formula; space group; method; remark; WS2–WSe2 mixing energy (R3m endmembers as reference) [meV/atom]
W3SeS5; Cm, no. 8; LDA; doubtful: it includes the strain energy of another functional's geometry; 0.063
WSeS; Cm, no. 8; r²SCAN; doubtful: it includes the strain energy of another functional's geometry; -0.081